r²SCAN + T-matrix and Boltzmann transport gives Na substituting for C (Na(C)) in 3C-SiC (charge +3, Na relaxed off the site, no free-carrier scattering, 1e20 defects/cm³) (remark: this method missed its lab check on dopants that give free carriers; the defect's scattering is probably a little low; rough, as an atom is too loosely held to be harmonic) a reduction in lattice thermal conductivity at room temperature of 74 % and an additional thermal resistivity at room temperature of 5.6 m K/kW. PBEsol (partly with r²SCAN force constants) + T-matrix and Boltzmann transport gives Pt substituting for In (Pt(In)) in rhombohedral GaInZnO4 (R3m, no. 160) (ordered model, charge +1, no free-carrier scattering, 1e20 defects/cm³, averaged over directions) (remark: the same calculation in r2SCAN missed its lab check on dopants that give free carriers; the defect's scattering is probably a little low; the real, disordered material conducts heat much less well; probably a little high, from the phonon mesh) a reduction in lattice thermal conductivity at room temperature of 8.9 % and an additional thermal resistivity at room temperature of 4.2 m K/kW. PBEsol (partly with r²SCAN force constants) + T-matrix and Boltzmann transport gives O at a substitutional site (O(C)) in diamond (C) (charge -2, no free-carrier scattering, 1e20 defects/cm³) (remark: the same calculation in r2SCAN missed its lab check on dopants that give free carriers; from a small supercell, whose images affect the defect strongly) a reduction in lattice thermal conductivity at room temperature of 71 % and an additional thermal resistivity at room temperature of 1.1 m K/kW. r²SCAN + T-matrix and Boltzmann transport predicts that Mn on Al's site in wurtzite AlN (P63mc) (charge -1, 5 unpaired electrons, no free-carrier scattering, 1e20 defects/cm³, averaged over directions) (remark: this method missed its lab check on dopants that give free carriers; the defect's scattering is probably a little low; leaves out scattering by the defect's spin or reorientation) has a reduction in lattice thermal conductivity at room temperature of 50 % and an additional thermal resistivity at room temperature of 2.9 m K/kW. PBEsol (partly with r²SCAN force constants) + T-matrix and Boltzmann transport gives B substituting for Ge (B(Ge)) in zincblende GeSi (F-43m, no. 216) (ordered model, charge -1, no free-carrier scattering, 1e20 defects/cm³) (remark: the same calculation in r2SCAN missed its lab check on dopants that give free carriers; the real, disordered material conducts heat much less well) a reduction in lattice thermal conductivity at room temperature of 39 % and an additional thermal resistivity at room temperature of 5.8 m K/kW. HSE06 (partly with r²SCAN force constants) + T-matrix and Boltzmann transport gives Cu on B's site in BN (F-43m) (charge -2, no free-carrier scattering, 1e20 defects/cm³) (remark: the same calculation in r2SCAN missed its lab check on dopants that give free carriers; the defect's scattering is probably a little low; from a small supercell, whose images affect the defect strongly) a reduction in lattice thermal conductivity at room temperature of 60 % and an additional thermal resistivity at room temperature of 1.7 m K/kW. HSE06 (partly with r²SCAN force constants) + T-matrix and Boltzmann transport predicts that Ga substituting for Al (Ga(Al)) in alpha-Al2O3 (R-3c, no. 167) (charge -2, Ga relaxed off the site, no free-carrier scattering, 1e20 defects/cm³, averaged over directions) (remark: the same calculation in r2SCAN missed its lab check on dopants that give free carriers; the defect's scattering is probably a little low; may not be converged in the phonon mesh) has a reduction in lattice thermal conductivity at room temperature of 31 % and an additional thermal resistivity at room temperature of 12 m K/kW. HSE06 (partly with r²SCAN force constants) + T-matrix and Boltzmann transport predicts that V_Ga in alpha-Ga2O3 (R-3c, no. 167) (charge -3, no free-carrier scattering, 1e20 defects/cm³, averaged over directions) (remark: the same calculation in r2SCAN missed its lab check on dopants that give free carriers; the defect's scattering is probably a little low; the change in the bonds probably reaches beyond the atoms calculated; a lower structure may have been missed; this charge state may not be the stable one) has a reduction in lattice thermal conductivity at room temperature of 20 % and an additional thermal resistivity at room temperature of 17 m K/kW.